Simulation summary

| formula | space group | case | functional | remark | result |
|---|---|---|---|---|---|
| Rh3CaGe2 | No. 191 | - | r²SCAN | - | lattice constant a 5.634 Å; lattice constant c 3.717 Å; density 8.031 g/cm³; mean distance to the nearest neighbour 2.600 Å |
| B2 CoSi | - | - | MS2 | - | net magnetic moment 0.47 μB per atom |
| SnInCu | No. 99 | - | PBEsol | - | formation energy 0.09 eV per atom |
| L21 InCo2Fe | - | - | PBEsol+DMFT | - | largest lasting moment of a d shell in the paramagnet 2.678 μB; largest instantaneous moment of a d shell 2.853 μB |
| NbHf2Sb | No. 123 | - | LDA | doubtful: it includes the strain energy of another functional's geometry | formation energy -0.34 eV per atom |
| V3Ti2N5 | No. 187 | - | mTASK | - | net magnetic moment 0.21 μB per atom |
| 4H-GeC | - | uniaxially strained by -4.5% along [0001], zero transverse strain | RS-DDH | - | calculated smallest direct gap 3.667 eV |
| Tl2PdF3Cl | Amm2 | - | WC | - | lowest optical phonon at the zone centre (negative if imaginary) 32.64 cm⁻¹ |
| RbLi2CrO4 | I-42m | no spin | r²SCAN | - | volume 13.2 Å³ per atom |
| AuBa | No. 62 | uniaxially strained by +1.5% along [010], zero transverse strain | PBEsol | - | calculated band gap 0.00 eV |
| Sc6Lu2SbAs7 | No. 44 | -2% strain applied along the [010] axis | HSE06 | - | calculated band gap 0.00 eV |
| CaSnO2 | Pmmn | - | LDA | doubtful: it includes the strain energy of another functional's geometry | formation energy -2.28 eV per atom |